We ran DFT (PBEsol) on W2TaAl in P42/mmc, tetragonal and found that its bulk elastic modulus is 242 GPa.

When Hf4AlSnC2 in P-6m2, hexagonal is calculated with DFT (PBEsol), the bulk elastic modulus is 147 GPa.

When Cd2ZrO4 in Pbam is calculated with SevenNet-l3i5 (machine-learned potential), the bulk elastic modulus is 100 GPa.

We ran DFT (PBEsol) on Zr2TiRh3 in P4/mmm, tetragonal and found that its bulk elastic modulus is 188 GPa.

We ran PET-OMAD-S (machine-learned potential) on NbMoPd in P4/nmm, tetragonal and found that its bulk elastic modulus is 214 GPa.

When BaTa2F6 in P-31m is calculated with DFT (PBEsol), the bulk elastic modulus is 97 GPa.

When Ti2W2Ru in I4/mmm, tetragonal is calculated with PET-OMat-S (machine-learned potential), the bulk elastic modulus is 212 GPa.

When TiHfNiAu in P4mm, tetragonal is calculated with SevenNet-l3i5 (machine-learned potential), the bulk elastic modulus is 136 GPa.

When In4GaAl3As8 in I-4m2, tetragonal is calculated with PET-MAD-S 1.6+D3(BJ) (machine-learned potential), the bulk elastic modulus is 64 GPa.

When Y2SbTe in R3m, rhombohedral is calculated with PET-MAD-S 1.6 (machine-learned potential), the bulk elastic modulus is 58 GPa.

We ran DFT (PBEsol) on Ir2Si3 in P63/mmc, hexagonal and found that its bulk elastic modulus is 210 GPa.

When BaMg2Sb2O8 in R-3, rhombohedral is calculated with DFT (PBEsol), the bulk elastic modulus is 50 GPa.

When B2CS in I-42d is calculated with MACE-MPA-0 (machine-learned potential), the bulk elastic modulus is 202 GPa.

When Ti3Co4Zn in R-3m is calculated with MACE-MPA-0 (machine-learned potential), the bulk elastic modulus is 175 GPa.

When lithium barium orthosilicate (Li2BaSiO4) in I-42m, tetragonal is calculated with rigid-ion Morse (force field), the bulk elastic modulus is 82 GPa.

When LiNi2Au9 in P-3m1, trigonal is calculated with DFT (PBEsol), the bulk elastic modulus is 164 GPa.